gaseous Ga(Me-amd) (name: (N,N'-dimethylacetamidinato)gallium) was studied in ωB97X-D3(BJ), where its zero-point energy equals 3.561 eV.